Calculated properties

When CoAu5Al2Bi2 [P3m1] is calculated with r2SCAN, the calculated band gap is 0.00 eV.
When Ge₂Bi₂Te₅ [Cm] is calculated with HSE12, the calculated band gap is 0.49 eV.
When Mo₂RhCu₅ [Amm2] (at the lattice parameters of Mo₂RhCo₅) is calculated with HSE06, the calculated band gap is 0.00 eV.
We ran MGGAC on Hf2SnSSe5 [P3m1] (-1% biaxial strain in the (0001) plane) and found that its calculated band gap is 1.01 eV.